Simulation summary

Task: estimate the r²SCAN+D3(BJ) result for CsNbI$_{6}$ [R-3m].
Answer: electron effective mass 0.50 m₀

Q: What does DD-r²SCANH give for GaAlB2N4 [Amm2] (-1.5% biaxial strain in the (001) plane)?
A: The calculated band gap is 5.0 eV.

Task: estimate the DFT-HSE06 result for Ba$_{2}$CuO$_{2}$F$_{2}$ [I4/mmm] (shear strain of +5.4% between the [110] and [001] directions).
Answer: calculated band gap 0.0 eV

Q: What does DFT-PBEsol give for SnSi$_{4}$O$_{9}$ [C2]?
A: The bulk modulus is 125 GPa.

Q: What does DFT-r2SCAN give for TiIr [Cmmm]?
A: The lowest Γ-point phonon frequency excluding acoustic modes (imaginary reported as negative) is 100.9 cm-1.

Q: What does LAK give for wakefieldite (YVO$_{4}$) (remark: doubtful: it includes the strain energy of another functional's geometry)?
A: The formation energy is -3.4 eV/atom.

Task: estimate the DFT (LDA) result for Al$_{2}$SnTe [I-42d] (remark: without LO-TO splitting).
Answer: highest Γ-point phonon frequency 343 cm-1

Q: What does PBEsol+D3(BJ) give for Sr2IrH5 [I4mm] (remark: without LO-TO splitting)?
A: The highest Γ-point phonon frequency is 1953 cm-1.

Task: estimate the DFT (LDA) result for SrNiAu2 [R3m].
Answer: DOS within ~0.2 eV of E$_{F}$ 0.545 states/eV per atom and ⟨v$_{F}$⟩ 5.103 10⁵ m/s

Q: What does DFT-r2SCAN give for RuPSe [P2$_{1}$/c] (+2.25% equibiaxial strain in (001), other strain components zero)?
A: The average distance from each atom to its closest neighbor is 2.423 Å, the shortest P–X distance (X in the first shell) is 2.413 Å and the longest P bond length in the first coordination shell is 2.448 Å.

Q: What does r²SCAN+rVV10 give for MgMnO$_{2}$ [P4/mmm] (remark: not the ground state)?
A: The formation energy is -2.4 eV/atom.

Q: What does PET-OMat-S (machine-learned potential) give for Sr$_{2}$MnO$_{2}$Cl$_{2}$ [I4/mmm] (-1.6% [001] uniaxial strain)?
A: The lowest Γ-point phonon frequency excluding acoustic modes (imaginary reported as negative) is 80.64 cm-1.

Task: estimate the TM result for SrGaB$_{2}$O$_{6}$ [R-3].
Answer: DOS within ~0.4 eV of E$_{F}$ 0.558 states/eV per atom

Task: estimate the r²SCAN+D3(BJ) result for ZrTiPdPtSi2 [I212121].
Answer: hole effective mass m$_{h}$* harmonically averaged over directions 0.641 m₀ and alloy formation enthalpy from the P-4m2 parent compounds ZrTiPt$_{2}$Si$_{2}$ and ZrTiPd$_{2}$Si$_{2}$ 0.625 meV per atom

Q: What does DFT (LDA) give for ordered MnAl$_{0.5}$In$_{0.5}$ [P4/mmm]?
A: The net spin moment is 1.5 μB/atom.

Task: estimate the DFT-HSE06 result for MgB2SiN4 [I-42m].
Answer: calculated direct band gap 4.302 eV

Q: What does DFT-r2SCAN give for ordered PbS$_{0.75}$Se$_{0.25}$ [C2/m] (remark: doubtful)?
A: The hole effective mass m$_{h}$* harmonically averaged over directions is 0.147 m₀.

Task: estimate the SOGGA result for CsAgPo [P4/nmm] (remark: doubtful: the gap is so narrow that the bands may be inverted).
Answer: hole effective mass m$_{h}$* harmonically averaged over directions 0.363 m₀

Task: estimate the DFT-r2SCAN result for AuInTe4 [C2/m] (-1.5% biaxial strain in the (001) plane).
Answer: DOS within ~0.2 eV of E$_{F}$ 0.385 states/eV per atom, E$_{strained}$ − E$_{unstrained}$ 2.881 meV per atom and average of the two in-plane principal stresses (tension taken as positive) -1.027 GPa

Task: estimate the MEAM (force field) result for L12 Pt$_{3}$Al (+0.8% biaxial strain parallel to (110)).
Answer: lowest Γ-point phonon frequency excluding acoustic modes (imaginary reported as negative) 124.8 cm-1

Q: What does HISS give for Ba$_{2}$SiSe$_{5}$ [Cm]?
A: The electron effective mass is 0.91 m₀.

Task: estimate the MACE-MPA-0+D3(BJ) (machine-learned potential) result for RbCdIrBrCl$_{5}$ [P1].
Answer: v$_{t}$ (polycrystal) 1.352 km s⁻¹ and θ$_{D}$^el 144.7 K

Task: estimate the DFT-r2SCAN result for Y$_{2}$WN$_{4}$ [Fddd].
Answer: formation energy -1.5 eV/atom

Task: estimate the r²SCAN+rVV10 result for BeMn2O3 [Imm2] (remark: not the ground state).
Answer: formation energy -2.1 eV/atom